First-principles data

According to LAK on r2SCAN geometries, an O atom (bonded to 2 Ga; to 1 In and 2 Ga without the defect; 2.48 Å from the defect) at an O vacancy (charge +2; the missing O was bonded to 1 In and 1 Ga; nearest metals In at 2.4 Å, Ga at 2.5 Å, In at 3.0 Å, Ga at 3.3 Å and Zn at 3.3 Å) in InGaZnO₄ in a low-density amorphous state at 4.75 g/cm³ (remark: such values missed their lab check; a learned potential made the glass; includes a lasting rearrangement of the glass) has a quadrupole coupling C_Q of ¹⁷O of -5.37 MHz.